First-principles data

Formula	Symmetry	Functional	Remark	Result
BaCaW2S8 (barium calcium tungsten sulfide)	I-4	r²SCAN+D3(BJ)	-	hole mass (harmonic mean over directions) 1.506 m_e; highest zone-centre vibration of the computed cell 486.4 cm⁻¹
BiCsKScSe4	P2/m	LMBJ	-	hole mass (harmonic mean over directions) 0.870 m_e
Cd2Mg2S3Se	P3m1	PBEsol+D3	-	hole mass (harmonic mean over directions) 0.443 m_e
AsIn5P4	Imm2	DFT-LDA	-	hole mass (harmonic mean over directions) 0.086 m_e
CsRb3Se2	P-4m2	DFT (PBEsol)	-	hole mass (harmonic mean over directions) 1.996 m_e; shear modulus (Hill average) 6.34 GPa; Young's modulus (Hill average) 16.65 GPa; elastic constant C11 23.13 GPa; elastic constant C12 12.10 GPa
O5SbV	C2/c	LDA+U	doubtful	hole mass (harmonic mean over directions) 4.781 m_e
Pb3SSe2TeZn	Amm2	DFT (r2SCAN)	-	hole mass (harmonic mean over directions) 0.290 m_e
Li6YLuP4	C2/m	r²SCAN+D3(BJ)	-	hole mass (harmonic mean over directions) 0.321 m_e
Lu2HfO5 (lutetium hafnium oxide)	C2/c	r²SCAN+rVV10	doubtful	hole mass (harmonic mean over directions) 2.190 m_e
MgPbZnSe3 (magnesium lead zinc selenide)	P3m1	BLYP	doubtful	hole mass (harmonic mean over directions) 1.158 m_e
Al3GaPSb3	Pm	mBJ	doubtful	hole mass (harmonic mean over directions) 0.352 m_e
Cl6Ge2Ni	P-3	rVV10	-	hole mass (harmonic mean over directions) 1.707 m_e; shear modulus (Hill average) 9.35 GPa; Young's modulus (Hill average) 24.30 GPa; elastic constant C11 57.29 GPa; elastic constant C12 21.81 GPa; elastic constant C13 8.71 GPa
Cd2Sn2As3Sb	C2	TASK	doubtful: the gap is so narrow that the bands may be inverted	hole mass (harmonic mean over directions) 0.046 m_e
MgCdSnS3	P3m1	DFT (r2SCAN)	-	hole mass (harmonic mean over directions) 0.566 m_e
CsIrS2 (cesium iridium sulfide)	R3m	MVS	-	hole mass (harmonic mean over directions) 1.091 m_e
GeH6Na2Si	Pm	mBJ	-	hole mass (harmonic mean over directions) 0.853 m_e